Computed values

Calculations on cubic dimagnesium iron hexahydride (Fm-3m, cubic) with DFT-HSE06 yield a computed direct band gap of 4.25 eV. With DFT-HSE06, we obtain for orthorhombic YScGaSbO$_7$ (Ima2, orthorhombic) a computed direct band gap of 4.57 eV. Calculations on orthorhombic dipotassium disilicate (Pbcn, orthorhombic) with DFT-HSE06 yield a computed direct band gap of 5.97 eV, a density of 2.38 g/cc and an energy above the convex hull of competing phases of 24 meV atom⁻¹. When K2Si2O5 (amorphous) is measured, the density is 2.468 g/cm³. Calculations on Zn2PtO4 (Imma) with DFT-HSE06 yield a computed direct band gap of 2.75 eV and a computed fundamental gap including spin–orbit effects of 2.45 eV. Calculations on TaOCl2 (C2/m) with DFT-HSE06 yield a computed direct band gap of 1.91 eV. Calculations on orthorhombic KAl$_3$GeAs$_2$ (Ama2, orthorhombic) with DFT-HSE06 yield a computed direct band gap of 0.75 eV, a computed fundamental gap including spin–orbit effects of 0.56 eV, a density of 3.21 g/cc and an energy above the convex hull of competing phases of 64 meV atom⁻¹. With HSE06+D3, we obtain for CuH (F-43m) a computed direct band gap of 3.31 eV, a density of 7.05 g/cc and an energy above the convex hull of competing phases of 90 meV atom⁻¹. In the lab, CuH (wurtzite, P63mc) shows a density of 6.41 g/cm³. Calculations on orthorhombic Hf$_3$O$_3$N$_2$ (Cmcm, orthorhombic) with DFT-HSE06 yield a computed direct band gap of 4.73 eV. With HSE06+D3, we obtain for trigonal Al$_4$GeP$_4$S (P3m1, trigonal) a computed direct band gap of 1.16 eV, a density of 2.75 g/cc and an energy above the convex hull of competing phases of 86 meV atom⁻¹. Calculations on tetragonal ZnBe$_4$(CN$_2$)$_5$ (P4$_2$/mmc, tetragonal) with r²SCANh yield a computed direct band gap of 3.70 eV, a density of 1.67 g/cc and an energy above the convex hull of competing phases of 80 meV atom⁻¹. Calculations on HfMo2O8 (P-31c) with DFT-HSE06 yield a computed direct band gap of 4.76 eV. Calculations on rhombohedral RbPrO$_2$ (R-3m, rhombohedral) with DFT-HSE06 (remark: 4f levels left out) yield a computed direct band gap of 4.81 eV.